Computed values

Within r2SCAN-D4//ωB97X-D3(BJ), the gas-phase dissociative ionization e⁻ + Ru(allyl)Br(CO)3 → Ru(allyl)(CO)3⁺ + Br + 2 e⁻ (remark: not checked against measurements) is found to have a thermochemical threshold energy at 0 K of 9.86 eV.

perovskite-structured SrTiO3 ((001) film clamped to the lattice of SrMoO3, space group Ima2, pseudocubic axes a ≤ b) was studied in PBEsol on r2SCAN+rVV10 geometries (remark: this method missed its lab check), where its optical permittivity along a equals 5.78, its optical permittivity along b equals 5.78 and its optical permittivity along c equals 6.15.

Within r2SCAN-D4//ωB97X-D3(BJ), the gas-phase dissociative electron attachment e⁻ + GaFI → GaI + F⁻ (remark: not checked against measurements) is found to have a thermochemical threshold energy at 0 K of 0.18 eV.

Within r2SCAN (VASP), As on Ge's site at the extrinsic stacking fault on (111) in germanium (Ge) (space group Fd-3m, #227) (charge +1) is found to have a Bader charge of As (on the site nearest the fault plane) of -0.4 e, a shortest As-Ge distance (on the site nearest the fault plane) of 2.502 Å, a displacement of As off its site (on the site nearest the fault plane) of 0.01 Å, a Bader charge of As (far from the fault) of -0.4 e, a shortest As-Ge distance (far from the fault) of 2.506 Å and a displacement of As off its site (far from the fault) of 0.00 Å.

Within r2SCAN+rVV10, the reaction Mg* + 2 Cl* + CH4(g) → Mg vacancy + MgCl(CH3)(g) + HCl(g) at a top Mg atom (originally bonded to 5 Cl) on MgCl2(10-14) (1.56 nm² cell) (remark: this method missed its lab check on which materials etch) is found to have an overall reaction energy per atom removed of 5.64 eV.

Within r2SCAN+rVV10//PBE0-D3(BJ), the gas-phase reaction RhCl(PF3)2 → RhCl(PF3) + PF3 (remark: not checked against measurements; spin-orbit coupling is treated only roughly; a ground state's spin is unsure) is found to have a reaction enthalpy at 298 K of 229.9 kJ/mol.

an extra O atom in amorphous W2N (mean over cells, without zero-point energy) was studied in PBEsol on rescaled r2SCAN geometries (remark: not checked against measurements; a cell of the glass isn't fully settled; one hop may have a higher saddle; for H in metallic glasses such barriers are mostly above the measured ones; a learned potential made the glass), where its activation energy of permeation (per atom, from triplet O2 gas) equals -0.46 eV and its activation energy of diffusion equals 2.59 eV.

Within binary-encounter-Bethe (BEB) theory on Hartree-Fock orbitals with an ωB97M-V threshold, gaseous iBu (name: isobutyl radical) (remark: not checked against measurements) is found to have an electron-impact ionization rate coefficient (Maxwellian electrons, kT = 2 eV) of 2.7e-16 m³/s, an electron-impact ionization rate coefficient (Maxwellian electrons, kT = 3 eV) of 2e-15 m³/s, an electron-impact ionization rate coefficient (Maxwellian electrons, kT = 5 eV) of 1.3e-14 m³/s and an electron-impact ionization rate coefficient (Maxwellian electrons, kT = 10 eV) of 7e-14 m³/s.